First-principles data

r²SCAN+rVV10 predicts that K₂Si₂S₅ [C2/c] has a closest Si–S contact distance of 2.03 Å and a closest K–S contact distance of 3.14 Å.
r²SCAN+rVV10 predicts that PbP₂F₁₂ [P4̄m2] has a closest P–F contact distance of 1.55 Å and a closest Pb–F contact distance of 2.67 Å.
r2SCAN gives the Sc-Ru-Al compound Sc₆Ru₅Al [Immm] a closest Sc–Ru contact distance of 2.73 Å and a closest Sc–Al contact distance of 2.86 Å.
r²SCAN+rVV10 predicts that BaCeBeSe4 [P21/m] has a closest Be–Se contact distance of 2.21 Å, a closest Ce–Se contact distance of 2.92 Å and a closest Ba–Se contact distance of 3.23 Å.
r2SCAN gives the La-Pd-Al compound La₃Pd₃Al₈ [Immm] a closest Pd–Al contact distance of 2.55 Å, a closest La–Pd contact distance of 3.20 Å and a closest La–Al contact distance of 3.22 Å.
r2SCAN predicts that the Sc-Fe-Pt compound ScFe₂Pt₉ [P4/mmm] has a closest Fe–Pt contact distance of 2.73 Å, a nearest-neighbour spacing d(Pt–Pt) of 2.73 Å and a closest Sc–Pt contact distance of 2.78 Å.
r²SCAN+U+rVV10 gives NH₄Ti(C₂O₄)₂·2H₂O [P6₄22] a closest H–O contact distance of 0.97 Å, a closest N–H contact distance of 1.03 Å, a closest C–O contact distance of 1.25 Å and a closest Ti–O contact distance of 2.11 Å.
r2SCAN gives KPuTiO₆ (potassium plutonium titanium oxide) [P3̄1c] a closest Ti–O contact distance of 1.97 Å, a closest Pu–O contact distance of 1.99 Å and a closest K–O contact distance of 2.75 Å.